First-principles data

Formula; Case; Functional; Remark; Result
AlAs (F-43m) with Si on 3.12% of the As sites (6.8×10²⁰ cm⁻³); periodic array of neutral dopants, at the undoped r2SCAN lattice, no spin-orbit coupling; TASK on r²SCAN geometries; not checked against measurements; "doping-induced shift of the lowest sublevel of the split valence band edge -0.403 eV; share of the valence-band-edge spectral weight in the lowest split level 16 %; change in energy with doping of the next-to-lowest level arising from valence band edge splitting 0.184 eV; SW of the 2nd-lowest VBM sublevel 83 %"
N2H4 adsorbed on Rh(111) with an F precoverage of 9.9 nm⁻²; 1.01 nm² of surface per periodic cell; optB88-vdW//rev-vdW-DF2; the same calculation in rev-vdW-DF2 missed its lab check on clean surfaces; "Ead (negative = bound) -3.68 eV; ΔE_ads relative to the clean surface (positive = weaker adsorption) -2.16 eV"